pseudomorphic Al0.25Ga0.75N on GaN(0001), Ga atom (bonded to 3 N at 1.94 Å; 2.0 Å from the defect's centre; 1.0 Å into the Al0.25Ga0.75N from the interface at the N face (000-1) of GaN) at an N vacancy (charge +1; 1.6 Å into the Al0.25Ga0.75N from the interface at the N face (000-1) of GaN) in a stack; r²SCAN ΔSCF on HSE06 geometries (remark: atoms' shifts narrowly missed their lab check; one small model of the interface; the alloy is an ordered stand-in; includes this model's interface dipole); Ga 2p core-level shift relative to the mean binding energy inside defect-free GaN 0.53 eV
amorphous In-Ga-Zn oxide (In:Ga:Zn = 2:3:1), Ga atom (neighbours O at 1.81, 1.83, 1.87 and 1.88 Å; nearest metal In at 2.93 Å; 3.88 Å from the defect) at interstitial H (charge +1; as a hydroxyl; nearest metals Ga at 2.3 Å, Ga at 2.6 Å, In at 2.6 Å, In at 3.0 Å and Ga at 3.0 Å); HSE06 ΔSCF on r²SCAN geometries (remark: not checked against measurements; a learned potential made the glass; without the cell's charged background, about 0.2 eV higher per unit of positive charge); gallium 2p core-level binding energy minus its mean value in the film without defects -0.05 eV
amorphous InGaZnO_x (In/Ga/Zn molar ratio 3/2/1), nearest metal to an H on metal at interstitial H (charge -1); r²SCAN ΔSCF (remark: not checked against measurements; a learned potential made the glass; without the cell's charged background, about 0.2 eV higher per unit of positive charge; some sites include a lasting rearrangement of the glass; most sites probably have a lower form); Ga 2p XPS binding-energy shift from the element's average in the defect-free film (mean over 9 Ga-occupied sites) -0.21 eV; min. ΔBE(Ga 2p) (9 Ga sites, vs. mean Ga BE of the defect-free film) -0.45 eV; Ga 2p core-level binding energy shift relative to the Ga average in the defect-free film (maximum over 9 sites where the atom is Ga) 0.10 eV; Ga 2p core-level binding energy shift relative to the Ga average in the defect-free film, averaged over the 3 sites bonded to 3 O and 1 H -0.07 eV; Ga 2p core-level binding energy shift relative to the Ga average in the defect-free film, averaged over the 4 sites bonded to 4 O and 1 H -0.22 eV; Zn 2p XPS binding-energy shift from the element's average in the defect-free film (mean over 7 Zn-occupied sites) -0.12 eV
amorphous In-Ga-Zn oxide (In:Ga:Zn = 3:1:2), Ga atom (neighbours O at 1.87, 1.92, 1.96 and 2.02 Å; H at 1.73 Å; nearest metal In at 3.03 Å; 1.73 Å from the defect) at interstitial H (charge -1; as H on metal; nearest metals Ga at 1.7 Å, In at 1.9 Å, In at 2.3 Å, Zn at 3.2 Å and Ga at 3.5 Å); LAK ΔSCF on r²SCAN geometries (remark: not checked against measurements; a learned potential made the glass; usually not the lowest form at this charge; without the cell's charged background, about 0.2 eV higher per unit of positive charge); gallium 2p core-level binding energy minus its mean value in the film without defects 0.11 eV
amorphous InGaZnO_x (In/Ga/Zn molar ratio 1/3/6), metal atom (of those within 4 Å) whose 1s level changes most at an O vacancy (charge +2); HSE06 ΔSCF on r²SCAN geometries (remark: not checked against measurements; a learned potential made the glass; without the cell's charged background, about 0.2 eV higher per unit of positive charge; most sites include a lasting rearrangement of the glass); Ga 2p XPS binding-energy shift from the element's average in the defect-free film (mean over 7 Ga-occupied sites) 0.48 eV; min. ΔBE(Ga 2p) (7 Ga sites, vs. mean Ga BE of the defect-free film) -0.18 eV; Ga 2p core-level binding energy shift relative to the Ga average in the defect-free film (maximum over 7 sites where the atom is Ga) 0.93 eV; In 3d XPS binding-energy shift from the element's average in the defect-free film (mean over 6 In-occupied sites) 0.53 eV; min. ΔBE(In 3d) (6 In sites, vs. mean In BE of the defect-free film) 0.14 eV; In 3d core-level binding energy shift relative to the In average in the defect-free film (maximum over 6 sites where the atom is In) 0.79 eV
HfO2 on GaN(0001), Ga atom (bonded to 4 N at 1.90 to 1.98 Å; 1.9 Å from the defect's centre; 1.6 Å into the GaN from the interface at the N face (000-1) of GaN) at an N dangling bond (backed by three Ga) (charge -1; 0.9 Å into the GaN from the interface at the N face (000-1) of GaN) in a stack; r²SCAN ΔSCF on HSE06 geometries (remark: atoms' shifts narrowly missed their lab check; one small model of the interface); Ga 2p core-level shift relative to the mean binding energy inside defect-free GaN -0.66 eV
amorphous InGaZnO_x (In/Ga/Zn molar ratio 1/4/1), Ga atom (neighbours O at 1.80, 1.83, 1.88 and 1.96 Å; nearest metal Ga at 3.09 Å; 3.34 Å from the defect) at an O vacancy (charge +2; the missing O was bonded to 3 Ga; nearest metals Ga at 2.4 Å, Ga at 2.8 Å, Ga at 2.9 Å, Ga at 3.2 Å and Ga at 3.3 Å); LAK ΔSCF on r²SCAN geometries (remark: not checked against measurements; a learned potential made the glass; includes a lasting rearrangement of the glass; without the cell's charged background, about 0.2 eV higher per unit of positive charge); gallium 2p core-level binding energy minus its mean value in the film without defects 0.23 eV
wurtzite GaN in P63mc, In on Ga's site next to a vacancy of N, charge +3, atom: Ga with 3 N at 1.87 to 1.88 Å, 2.3 Å from the defect; r²SCAN ΔSCF (remark: such values missed their lab check, which had only other elements); Ga 2p core-level shift (CLS) referenced to the ideal bulk crystal 1.94 eV; initial-state contribution to the Ga 2p core-level shift relative to the perfect crystal 2.09 eV; final-state relaxation contribution to the Ga 2p BE shift from the perfect-lattice value -0.15 eV
amorphous InGaZnO_x (In/Ga/Zn molar ratio 1/2/1), Ga atom (neighbours O at 1.75, 1.79 and 1.83 Å; nearest metal Zn at 2.59 Å; 2.38 Å from the defect) at an O vacancy (charge +2; the missing O was bonded to 2 In and 1 Ga; nearest metals Ga at 2.4 Å, In at 2.4 Å, In at 2.4 Å, Zn at 3.0 Å and In at 3.6 Å); LAK ΔSCF on r²SCAN geometries (remark: not checked against measurements; a learned potential made the glass; without the cell's charged background, about 0.2 eV higher per unit of positive charge); gallium 2p core-level binding energy minus its mean value in the film without defects 1.08 eV
amorphous Ga2O3 (a-Ga2O3), Ga atom (with a share of the trapped electrons; neighbours O at 1.83, 1.87 and 1.97 Å; nearest metal Ga at 2.52 Å; 1.8 Å from the defect) at an O vacancy (charge 0; the missing O was bonded to 3 Ga; nearest metals Ga at 1.4 Å, Ga at 1.8 Å, Ga at 2.2 Å, Ga at 2.8 Å and Ga at 3.0 Å); HSE06 ΔSCF on r²SCAN geometries (remark: not checked against measurements; a learned potential made the glass); gallium 2p core-level binding energy minus its mean value in the film without defects -0.49 eV
amorphous InGaZnO_x (In/Ga/Zn molar ratio 5/1/3), Ga atom (with a share of the trapped electrons; neighbours O at 1.87, 1.88 and 1.93 Å; nearest metal Zn at 2.46 Å; 1.42 Å from the defect) at an O vacancy (charge 0; the missing O was bonded to 1 In, 1 Ga and 1 Zn; nearest metals Ga at 1.4 Å, Zn at 1.6 Å, In at 2.1 Å, Zn at 3.3 Å and Zn at 3.4 Å); r²SCAN ΔSCF (remark: not checked against measurements; a learned potential made the glass); gallium 2p core-level binding energy minus its mean value in the film without defects -0.60 eV
amorphous In-Ga-O with In:Ga = 2:1, Ga atom (neighbours O at 1.80, 1.84, 1.86 and 1.94 Å; nearest metal In at 3.11 Å; 3.66 Å from the defect) at an O vacancy (charge +2; the missing O was bonded to 4 In; nearest metals In at 1.8 Å, In at 2.3 Å, In at 2.5 Å, In at 2.8 Å and Ga at 3.5 Å); LAK ΔSCF on r²SCAN geometries (remark: not checked against measurements; a learned potential made the glass; includes a lasting rearrangement of the glass; without the cell's charged background, about 0.2 eV higher per unit of positive charge); gallium 2p core-level binding energy minus its mean value in the film without defects 0.25 eV
amorphous InGaZnO4 (cooled at 3 K/ps), Ga atom (neighbours O at 1.82, 1.95 and 1.98 Å; H at 1.56 Å; nearest metal Zn at 3.08 Å; 1.56 Å from the defect) at an O vacancy holding one H (charge -1; as H on metal; the missing O was bonded to 3 Ga; nearest metals Ga at 1.7 Å, Ga at 2.0 Å, Ga at 2.2 Å, Ga at 3.0 Å and Zn at 3.3 Å); r²SCAN ΔSCF (remark: not checked against measurements; a learned potential made the glass; metals trap two of the electrons, and in HSE06 such forms are almost never as stable as charge +1; without the cell's charged background, about 0.2 eV higher per unit of positive charge); gallium 2p core-level binding energy minus its mean value in the film without defects -0.36 eV
amorphous Ga-Zn oxide (Ga:Zn = 2:1), Ga atom (with a share of the trapped electrons; neighbours O at 1.89, 1.90 and 1.97 Å; nearest metal Ga at 2.43 Å; 1.75 Å from the defect) at an O vacancy holding one H (charge -1; as H on metal; the missing O was bonded to 3 Ga; nearest metals Ga at 1.2 Å, Ga at 1.8 Å, Ga at 2.8 Å, Ga at 2.9 Å and Zn at 3.5 Å); LAK ΔSCF on r²SCAN geometries (remark: not checked against measurements; a learned potential made the glass; metals trap two of the electrons; without the cell's charged background, about 0.2 eV higher per unit of positive charge); gallium 2p core-level binding energy minus its mean value in the film without defects -0.49 eV
ordered Hf0.5Zr0.5O2 in Pc, substitutional Ta impurity at the Hf site neighboring a substitutional Ga impurity at the Hf site (Ta_Hf–Ga_Hf), polar orthorhombic phase, Hf and Zr in alternate (001) planes, charge -2, atom: Ga with 5 O at 1.99 to 2.47 Å, part of the defect; PBEsol ΔSCF on r²SCAN geometries (remark: such values missed their lab check, which had only other elements); Ga 2p XPS chemical shift vs. Ga on the Hf site (q = -1) -1.66 eV
amorphous In-Ga-Zn oxide (In:Ga:Zn = 3:1:1), Ga atom (with a share of the trapped electrons; neighbours O at 1.93, 1.94 and 2.00 Å; nearest metal In at 2.66 Å; 2.24 Å from the defect) at an O vacancy holding one H (charge -1; as H on metal; the missing O was bonded to 2 In and 1 Ga; nearest metals In at 2.0 Å, Ga at 2.2 Å, In at 2.3 Å, In at 3.4 Å and Ga at 3.6 Å); r²SCAN ΔSCF (remark: not checked against measurements; a learned potential made the glass; metals trap two of the electrons, and in HSE06 such forms are almost never as stable as charge +1; without the cell's charged background, about 0.2 eV higher per unit of positive charge); gallium 2p core-level binding energy minus its mean value in the film without defects 0.11 eV